Simulation summary

Q: What does HSE06 at r2SCAN's lattice give for the O interstitial in β-silicon nitride (charge 0, Cs symmetry)?
A: The O–N bond length at the defect is 1.483 Å.

Q: What does r2SCAN+rVV10 give for a surface O atom (bonded to N of the adsorbate; 0.6 Å below the adsorbate-free surface's top heavy atom) beside reacted NF3 (split into FNO (with O from the slab, with no bond to the surface) and 2 × F (on Si)) on dehydrated amorphous SiO₂ with strained, exposed Si sites and 1.4 free OH/nm² (coverage 0.69 per nm²) (remark: one small patch, and a learned potential made the glass; the surface is metastable, as it has a lower form; other products may be lower)?
A: The length of the O-N bond to the adsorbed species is 1.11 Å.

Q: What does r2SCAN+rVV10 give for an O atom (bonded to N, and to Al of the surface) of intact adsorbed N2O on amorphous Al₂O₃ bearing 7.2 fluorine atoms per square nanometer (coverage 0.90 per nm²) (remark: one small patch, and a learned potential made the glass; the surface is metastable, as it has a lower form)?
A: The O-N bond distance is 1.20 Å, the O–Al bond length to the surface is 2.11 Å and the height relative to the topmost heavy atom of the surface before adsorption is 0.2 Å.

Q: What does HSE06 at r2SCAN's lattice give for interstitial O in wurtzite GaN (P63mc) (charge 0, Cs symmetry)?
A: The O–N bond length at the defect is 1.435 Å.

Task: estimate the r2SCAN+rVV10 result for an O atom (bonded to N) of gaseous nitrous oxide (N2O) (isolated molecule).
Answer: O-N bond distance 1.18 Å

Task: estimate the r2SCAN+rVV10 result for an O atom (bonded to N, and to Mo of the surface) of intact adsorbed N2O on pristine molybdenum (110) substrate (coverage 0.89 per nm²) (remark: at best metastable, as a reacted form is lower).
Answer: O-N bond distance 1.46 Å, O–Mo bond length to the surface 2.02 Å and height relative to the topmost heavy atom of the surface before adsorption 1.9 Å